{"compound": "chalcopyrite CuInS2", "space_group": "I-42d", "system": "(110) surface", "method": "r2SCAN", "surface energy σ [J/m2]": 0.52}
{"compound": "TmPdSn", "space_group": "Pnma", "system": "(101) surface", "method": "r2SCAN", "surface energy σ [J/m2]": 1.12}
{"compound": "orthorhombic Nb₂LaBaO₃N₃(011) surface", "space_group": "Pmc2₁", "method": "r2SCAN", "remark": "may be polar", "surface energy σ [J/m2]": 1.39}
{"compound": "orthorhombic AlCdCsAs₂(100) surface", "space_group": "Pnma", "method": "r²SCAN+rVV10", "surface energy σ [J/m2]": 0.48}
{"compound": "tetragonal In₂CdSiP₄(110) surface", "space_group": "I4̄2m", "method": "r2SCAN", "surface energy σ [J/m2]": 0.77}
{"compound": "Cs2WO3(SeO3)", "space_group": "Pnma", "system": "(012) surface", "method": "r2SCAN", "surface energy σ [J/m2]": 0.32}
{"compound": "cubic IrV₆Si(100) surface", "space_group": "Pm3̄", "method": "r2SCAN", "surface energy σ [J/m2]": 2.68}
{"compound": "rhombohedral SnInNaP₂(101̄4) surface", "space_group": "R3m", "method": "r²SCAN+rVV10", "surface energy σ [J/m2]": 0.63}